First-principles data

With r2SCAN+rVV10, we obtain for amorphous Si56Ca32Al12 oxide (remark: a learned potential made the glass) an electronic dielectric constant of 2.53 and a static dielectric constant of 7.47.
Calculations on amorphous Zr85Ta9La6 oxide with r2SCAN+rVV10 (remark: a learned potential made the glass) yield an electronic dielectric constant of 4.66 and a static dielectric constant of 25.0.
With r2SCAN+rVV10, we obtain for amorphous Sc36Al35Hf29 oxide (remark: a learned potential made the glass) an electronic dielectric constant of 3.76 and a static dielectric constant of 18.2.
Calculations on Nb–Zr–Y–Sc–O glass (11.4 at.% Nb, 10 at.% Zr, 6.7 at.% Y, 5.4 at.% Sc and 66.6 at.% O) with r2SCAN+rVV10 (remark: a learned potential made the glass) yield an electronic dielectric constant of 4.59 and a static dielectric constant of 23.0.
With r2SCAN+rVV10, we obtain for Ta–Hf–Zr–Si–O glass (17.9 at.% Ta, 5.5 at.% Hf, 5.5 at.% Zr, 1.5 at.% Si and 69.7 at.% O) (remark: a learned potential made the glass) an electronic dielectric constant of 4.20 and a static dielectric constant of 18.3.
Calculations on amorphous Si61Sr20Al19 oxide with r2SCAN+rVV10 (remark: a learned potential made the glass) yield an electronic dielectric constant of 2.40 and a static dielectric constant of 6.93.
With r2SCAN+rVV10, we obtain for amorphous Ge36S50Te14 (remark: a learned potential made the glass) an electronic dielectric constant of 6.50 and a static dielectric constant of 10.1.
Calculations on In–Ga–Sn–Zn–O glass (13.1 at.% In, 10.3 at.% Ga, 8.7 at.% Sn, 7.6 at.% Zn and 60.2 at.% O) with r2SCAN+rVV10 (remark: a learned potential made the glass) yield an electronic dielectric constant of 4.16 and a static dielectric constant of 15.2.
Calculations on SbTeS glass (atomic ratio Sb:Te:S = 40:24:36) with r2SCAN+rVV10 (remark: a learned potential made the glass) yield an electronic dielectric constant of 11.9 and a static dielectric constant of 32.6.
With r2SCAN+rVV10, we obtain for Na–Al–Si–Mg–O glass (15.6 at.% Na, 14.2 at.% Al, 9.2 at.% Si, 6.9 at.% Mg and 54.2 at.% O) (remark: a learned potential made the glass) an electronic dielectric constant of 2.41 and a static dielectric constant of 7.15.
Calculations on amorphous Sn80Ge14Zn6 oxide with r2SCAN+rVV10 (remark: a learned potential made the glass) yield an electronic dielectric constant of 4.15 and a static dielectric constant of 14.4.
Calculations on amorphous Ge29As22Se27S22 with r2SCAN+rVV10 (remark: a learned potential made the glass) yield an electronic dielectric constant of 7.85 and a static dielectric constant of 11.9.
Calculations on amorphous Si58Al32B10 oxide with r2SCAN+rVV10 (remark: a learned potential made the glass) yield an electronic dielectric constant of 2.28 and a static dielectric constant of 4.73.
Calculations on Sn₂₇.₈Zn₈.₃O₆₃.₉ glass with r2SCAN+rVV10 (remark: a learned potential made the glass) yield an electronic dielectric constant of 4.32 and a static dielectric constant of 15.5.
Calculations on Si–Mg–Y–B–O–N glass (24.1 at.% Si, 6.6 at.% Mg, 4.3 at.% Y, 3.9 at.% B, 48.8 at.% O and 12.2 at.% N) with r2SCAN+rVV10 (remark: a learned potential made the glass) yield an electronic dielectric constant of 2.83 and a static dielectric constant of 7.32.
Calculations on Hf₂₁.₃Si₁₀Ti₂O₆₆.₇ glass with r2SCAN+rVV10 (remark: a learned potential made the glass) yield an electronic dielectric constant of 3.67 and a static dielectric constant of 12.9.
Calculations on amorphous As21Se79 with r2SCAN+rVV10 (remark: a learned potential made the glass) yield an electronic dielectric constant of 7.70 and a static dielectric constant of 9.73.
With r2SCAN+rVV10, we obtain for amorphous Si71Ge15Al14 oxide (remark: a learned potential made the glass) an electronic dielectric constant of 2.28 and a static dielectric constant of 4.46.
Calculations on Al–Ti–B–Si–O glass (11.4 at.% Al, 8.8 at.% Ti, 8.4 at.% B, 8.1 at.% Si and 63.4 at.% O) with r2SCAN+rVV10 (remark: a learned potential made the glass) yield an electronic dielectric constant of 2.90 and a static dielectric constant of 7.38.
With r2SCAN+rVV10, we obtain for AsSeS glass (atomic ratio As:Se:S = 39:55:6) (remark: a learned potential made the glass) an electronic dielectric constant of 8.25 and a static dielectric constant of 12.1.
With r2SCAN+rVV10, we obtain for In₁₄.₇Sn₁₃.₅Zn₁₁.₅O₆₀.₄ glass (remark: a learned potential made the glass) an electronic dielectric constant of 4.37 and a static dielectric constant of 15.2.
With r2SCAN+rVV10, we obtain for La–Ba–O glass (25.3 at.% La, 18.3 at.% Ba and 56.3 at.% O) (remark: a learned potential made the glass) an electronic dielectric constant of 3.97 and a static dielectric constant of 23.4.
With r2SCAN+rVV10, we obtain for Al–Ca–B–O–N glass (29.8 at.% Al, 8.7 at.% Ca, 7.3 at.% B, 33.6 at.% O and 20.6 at.% N) (remark: a learned potential made the glass) an electronic dielectric constant of 3.29 and a static dielectric constant of 10.0.
With r2SCAN+rVV10, we obtain for amorphous Si88Zr12 oxynitride with 72% N (remark: a learned potential made the glass) an electronic dielectric constant of 4.03 and a static dielectric constant of 9.37.